First-principles data

Ga5BN6 (No. 156) by DSH+SOC → computed smallest direct gap 3.782 eV
In2AlGaTe4 (No. 5) by DFT (PBEsol) → compression modulus 8 GPa